Simulation summary

In3AlAs4 (P-43m, No. 215), Mo at an interstitial site (Mo_i), atomically ordered alloy by r²SCAN+rVV10 (remark: this charge state isn't settled) → shortest Mo–As bond length, q = +1 2.66 Å